crystal, symmetry, system, functional, remark, result, observed
CoIr2NiSi4, "Pm, No. 6", -1.5% biaxial strain in the (001) plane, MS2, -, density of states within about 0.2 eV of the Fermi energy 0.281 states/eV per atom, -
VFe, Pm-3m, -0.5% biaxial strain in the (001) plane, revPBE, -, density of states within about 0.2 eV of the Fermi energy 1.185 states/eV per atom; average Fermi velocity 3.021 10⁵ m/s; spin polarization ratio near the Fermi energy 57.99 %; largest atomic spin magnetic moment 1.342 Bohr magnetons; E(ε) − E(0) 0.564 meV atom⁻¹; ⟨σ∥⟩ (tension positive) -1.155 GPa, "unstrained VFe (Pm-3m): ordered moment = 0.91 μB (for Fe, ordered alloy, average Fe moment)"
Ni4Si3Ge, Pm, -3.6% biaxial strain in the (010) plane, PBE, -, density of states within about 0.2 eV of the Fermi energy 0.271 states/eV per atom; ⟨σ∥⟩ (tension positive) -5.964 GPa, -
bcc elemental tantalum, -, -, revPBE, -, density of states within about 0.2 eV of the Fermi energy 1.371 states/eV per atom; average Fermi velocity 5.753 10⁵ m/s, -
PtAuNi2Si2, "P3m1, No. 156", "-1.5% biaxial strain in the (0001) plane, other dimensions held", PBE, -, density of states within about 0.2 eV of the Fermi energy 0.358 states/eV per atom, -
Nb4CP3, "Pmmm, No. 47", at 5 GPa, PBEsol, -, density of states within about 0.2 eV of the Fermi energy 0.552 states/eV per atom, -
Zn3CS, "P3m1, No. 156", -, PBEsol, -, density of states within about 0.2 eV of the Fermi energy 0.075 states/eV per atom, -
K2PbCuCl6, Fm-3m, at 1 GPa, PBE+D3(BJ), doubtful, density of states within about 0.2 eV of the Fermi energy 0.168 states/eV per atom, -
LiPtCu, Imma, -, PBEsol, -, density of states within about 0.2 eV of the Fermi energy 0.366 states/eV per atom; polycrystalline shear modulus in the Voigt-Reuss-Hill approximation 58.54 GPa; aggregate Young's modulus Y (VRH) 151.5 GPa; Poisson's ratio (Hill) 0.294; polycrystalline longitudinal sound velocity 4.471 km s⁻¹; polycrystalline shear wave velocity 2.415 km s⁻¹, -
Ti2V2Si3Pd, Pm, "+2% uniaxial strain along [001], other dimensions held", PBE, -, density of states within about 0.2 eV of the Fermi energy 0.769 states/eV per atom; E(ε) − E(0) 3.568 meV atom⁻¹; axial stress under uniaxial loading (tensile positive) 3.830 GPa, -
Ga2Se2Te, "R-3m, No. 166", -, vdW-DF, -, density of states within about 0.2 eV of the Fermi energy 0.329 states/eV per atom, -
Mg2AgZn, "Fm-3m, No. 225", -, rev-vdW-DF2, -, density of states within about 0.2 eV of the Fermi energy 0.273 states/eV per atom; average Fermi velocity 12.89 10⁵ m/s; polycrystalline shear modulus in the Voigt-Reuss-Hill approximation 22.98 GPa; aggregate Young's modulus Y (VRH) 60.73 GPa; C11 66.28 GPa; C12 51.72 GPa, -
IrPt2TiSi4, "Pm, No. 6", on the lattice of IrPt2NiSi4, PBE, doubtful, density of states within about 0.2 eV of the Fermi energy 0.330 states/eV per atom, -
MnNbSi2, "P21, No. 4", +1.6% uniaxial strain along [010], PBEsol, -, density of states within about 0.2 eV of the Fermi energy 0.689 states/eV per atom; spin polarization ratio near the Fermi energy 1.25 %; largest atomic spin magnetic moment 1.079 Bohr magnetons; E(ε) − E(0) 3.045 meV atom⁻¹; axial stress under uniaxial loading (tensile positive) 4.360 GPa, -
Ga2TeSe, R-3m, -2% biaxial strain in the (11-20) plane, PBEsol, "doubtful: the k-mesh, or the interpolation on it, may be too coarse", density of states within about 0.2 eV of the Fermi energy 0.386 states/eV per atom, -
In2CN, "R-3m, No. 166", -, PBEsol, -, density of states within about 0.2 eV of the Fermi energy 0.357 states/eV per atom, -
SiGe, P63/mmc, -, PBEsol, -, density of states within about 0.2 eV of the Fermi energy 0.367 states/eV per atom; average Fermi velocity 11.03 10⁵ m/s; polycrystalline shear modulus in the Voigt-Reuss-Hill approximation 29.07 GPa; aggregate Young's modulus Y (VRH) 77.94 GPa; relative total energy (Imm2 phase taken as zero) 266.7 meV atom⁻¹; Poisson's ratio (Hill) 0.341, -
NaCl-type gadolinium monobismuthide, -, "+1.6% biaxial strain in the (111) plane, other dimensions held", LDA, doubtful, density of states within about 0.2 eV of the Fermi energy 0.157 states/eV per atom; spin polarization ratio near the Fermi energy 16.19 %, -
titanium(III) nitride (TiN), -, -, r2SCAN, -, density of states within about 0.2 eV of the Fermi energy 0.408 states/eV per atom; average Fermi velocity 7.307 10⁵ m/s, -
elemental antimony (Sb), "Pm-3m, No. 221", -, PBEsol, doubtful, density of states within about 0.2 eV of the Fermi energy 0.498 states/eV per atom, -
NiCu2, "I4/mmm, No. 139", -, PBE, -, density of states within about 0.2 eV of the Fermi energy 0.651 states/eV per atom; average Fermi velocity 4.584 10⁵ m/s, -
ordered Ta0.25Nb0.75N, "Cmmm, No. 65", -, r2SCAN, -, density of states within about 0.2 eV of the Fermi energy 0.451 states/eV per atom, -
VB2, P6/mmm, on the lattice of NbB2, PBEsol, -, density of states within about 0.2 eV of the Fermi energy 0.584 states/eV per atom; average Fermi velocity 3.809 10⁵ m/s, -
FeB-type titanium monosilicide, "Pnma, No. 62", -1% uniaxial strain along [001], LDA (VWN), -, density of states within about 0.2 eV of the Fermi energy 0.309 states/eV per atom, -